Computed values

Formula; Symmetry; System; Functional; Remark; Result
BCAO(01-12) surface; R-3; outermost layer O, subsurface Co, from the bulk band edges; hybrid DFT (HSE06); -; E_vac − E_VBM 6.7 eV
columbite-type magnesium metavanadate(110) surface; Pbcn; outermost layer O, subsurface O and V, from the bulk band edges; DFT (r2SCAN); -; E_vac − E_VBM 8.7 eV
lithium ditungstate; P-1; point defect Mg_Li, 2i position, fractional coordinates 0.14, 0.5, 0.77; r2SCAN with HSE06 band edges; further charges may be stable; "ε(0/+1) − Ev 3.71 eV; Ec − ε(0/+1) 1.40 eV"
Sr3AlSb3; Cmce; point defect Sb_Al; hybrid DFT (HSE06); -; "ε(-2/-1) − Ev 1.00 eV; Ec − ε(-2/-1) 0.03 eV"
monoclinic indium tantalate(001) surface; -; outermost layer O, subsurface O and InTa, from the bulk band edges; DFT (r2SCAN); -; E_vac − E_VBM 7.6 eV
AuNb2S6; C2/m; -; r2SCAN+rVV10; -; V/N 20 Å³/atom
Ba3VAsO8; R-3m; random-alloy phase; DFT (r2SCAN); -; E_f -2.8 eV per atom
Ba(ClO4)2·3H2O; P63/m; (0001) surface, ending in O over 3 O, from the bulk band edges; hybrid DFT (HSE06); -; E_vac − E_VBM 9.1 eV
Y3Cu2(010) surface; Cmmm; outermost layer a half-occupied layer of Y, subsurface Y and Cu; DFT (r2SCAN); -; E_vac − EF 2.9 eV
MgCdZn2Se4; I-42m; self-trapped hole (STH); r2SCAN+rVV10; no self-trapped carrier was found; energy gain of the trapped state over the delocalized state 0.00 eV
MgZn2Se3; Cc; point defect V_Zn, on the 4a site, fractional coordinates 0.0, 0.25, 0.5; hybrid DFT (HSE06); further charges may be stable; "ε(0/+2) − Ev 0.58 eV; Ec − ε(0/+2) 2.20 eV; ε(-1/0) − Ev 0.90 eV; Ec − ε(-1/0) 1.89 eV; ε(-2/-1) − Ev 1.02 eV; Ec − ε(-2/-1) 1.76 eV"
HfZrO4; Pc; La on Hf's site, an ordered alloy; DFT (r2SCAN); "the host may rearrange around La_Hf(+1); the host may rearrange around La_Hf(+2)"; ε(+1/+2) − Ev -0.23 eV
InGaZnO4; P2/m; N on O's site next to a vacancy of Zn, an ordered alloy; hybrid DFT (HSE06); "the host may rearrange around N_O–v_Zn(+5); N_O–v_Zn(+5) may not be converged; N_O–v_Zn can rearrange into a lower defect; shallow levels aren't counted"; highest stable q 5 e
CdSiAsP; Cc; point defect Nb_Si; r2SCAN with HSE06 band edges; -; "unpaired-electron count n_unp at a net charge of +1 0.00; unpaired-electron count n_unp at a net charge of 0 1; unpaired-electron count n_unp at a net charge of -1 2"
2H-tin(IV) sulfide; -; point defect P_S; r2SCAN+rVV10 with HSE06 band edges; further charges may be stable; "ZPL energy for electron capture by the 0 charge state 1.17 eV; lattice reorganization energy λ (e⁻ capture, initial q = 0) 0.43 eV; ⟨ħω⟩ (e⁻ capture, initial q = 0) 27 meV; lower-bound Huang-Rhys factor for capture of an electron by the defect with charge 0 16.1; classical energy barrier to non-radiative electron capture by the defect in charge state 0 0.33 eV; emission peak energy for radiative electron capture in charge state 0 0.75 eV"
Y6WO12(21-34) surface; R-3; outermost layer 2 O, subsurface Y6WO8, from the bulk band edges; DFT (r2SCAN); -; E_vac − E_VBM 5.7 eV
Pb3ZrTi2O9(100) surface; Pmm2; outermost layer Pb3O3, subsurface ZrTi2O6, from the bulk band edges; DFT (r2SCAN); -; E_vac − E_VBM 4.9 eV
Pb2(BO3)Br; P321; point defect V_B; r2SCAN with HSE06 band edges; further charges may be stable; "unpaired-electron count n_unp at a net charge of +2 1; unpaired-electron count n_unp at a net charge of +1 0.00; unpaired-electron count n_unp at a net charge of -1 0.00; unpaired-electron count n_unp at a net charge of -2 1; unpaired-electron count n_unp at a net charge of -3 0.00"
thortveitite (scandium disilicate); C2/m; point defect Si_i; hybrid DFT (HSE06); further charges may be stable; "ε(+2/+4) − Ev 3.22 eV; Ec − ε(+2/+4) 3.17 eV; ε(+1/+2) − Ev 4.26 eV; Ec − ε(+1/+2) 2.13 eV; ε(0/+1) − Ev 4.47 eV; Ec − ε(0/+1) 1.92 eV"
Nb0.5Ta0.5C; Fm-3m; random alloy; DFT (r2SCAN); -; "mean Nb–C NN distance 2.24 angstrom; mean Ta–C NN distance 2.23 angstrom"
Mg2SnGeN4; Pmn2_1; point defect Li_Mg; DD-RSH-CAM; further charges may be stable; "ε(0/+1) − Ev 0.22 eV; Ec − ε(0/+1) 3.07 eV; ε(-1/0) − Ev 1.47 eV; Ec − ε(-1/0) 1.82 eV"
Ag2PdO2(011) surface; Immm; outermost layer Ag, subsurface O; DFT (r2SCAN); -; specific surface energy 0.6 J/m²
ordered GeTe0.75Se0.25; R3m; point defect V_Te, in the growth environment that most promotes this defect; r2SCAN+rVV10 with HSE06 band edges; further charges may be stable; "defect formation energy at the valence band maximum (q = +2) 1.53 eV; defect formation energy at the valence band maximum (q = 0) 1.16 eV; defect formation energy at the valence band maximum (q = -2) 1.17 eV"
CaGa2As2; R-3m; point defect V_As^×, under arsenic-rich conditions; DFT (r2SCAN); -; formation energy 3.2 eV